Calculations on Ti(HN(CH3)2)CpN adsorbed on N/Ti-terminated TiN(100) with rev-vdW-DF2 (remark: this method missed its lab check) yield a formation energy relative to Ti(s), CH4(g), NH3(g) and H2(g) of 5.13 eV.